Computed values

cuprous iodide (P4₂/m) by r2SCAN meta-GGA → theoretical E_g (direct) 0.48 eV [experiment: CuI (F-43m): band gap = 2.95 eV (298 K)]
CuCdO2 (C2/c) by r²SCAN+U → theoretical E_g (direct) 0.76 eV
Mn₂FeBr₆ (Pnnm) by r²SCAN+rVV10 → theoretical E_g (direct) 1.12 eV
titanyl fluoride (P2₁/c) by r²SCAN+rVV10 → theoretical E_g (direct) 3.71 eV
MgB₁₂H₉ (P3̄m1) by HSE06 hybrid DFT → theoretical E_g (direct) 5.26 eV
AuRhS₂ (R3̄m) by HSE06 hybrid DFT → theoretical E_g (direct) 2.34 eV
HfNb2O7 (C2/c) by r2SCAN meta-GGA → theoretical E_g (direct) 3.48 eV
Zn₂SnO₃(CO₃) (P1̄) by r²SCAN+rVV10 → theoretical E_g (direct) 3.14 eV
FeAuF₆ (R32) by HSE06 hybrid DFT → theoretical E_g (direct) 3.23 eV
LaTcO₂N (Pnma) by HSE06 hybrid DFT → theoretical E_g (direct) 1.31 eV, mass per unit volume 7.57 g/cm3, decomposition energy ΔE_d (compound minus competing phases) 156 meV per atom
Ba₂AsI (R3̄m) by HSE06 hybrid DFT → theoretical E_g (direct) 1.91 eV, mass per unit volume 4.68 g/cm3, decomposition energy ΔE_d (compound minus competing phases) -70 meV per atom
MgInSiN3 (Pna21) by r2SCAN meta-GGA → theoretical E_g (direct) 2.64 eV
Pa2Ti2Sn4O13 (P1) by HSE06 hybrid DFT → theoretical E_g (direct) 2.45 eV
hexagonal rubidium hexafluorogermanate (P6₃mc) by r2SCAN meta-GGA → theoretical E_g (direct) 7.29 eV
KYGe (Pnma) by HSE06 hybrid DFT → theoretical E_g (direct) 1.46 eV, theoretical E_g^SOC 1.46 eV
LiAlHO (P6₃/mmc) by r²SCAN+rVV10 → theoretical E_g (direct) 1.51 eV